HSE run on KBa5(BO3)3Te [I4/mcm] finished: total magnetic moment per atom = 0.0 μB per atom
r²SCAN run on Ba2LuHfHO5 [Pma2] finished: total magnetic moment per atom = 0.0 μB per atom
r2SCAN+rVV10 run on Ca2PbF6 [P-3m1] finished: total magnetic moment per atom = 0.0 μB per atom
r²SCAN run on Sn2Te3 [R-3m] finished: total magnetic moment per atom = 0.0 μB per atom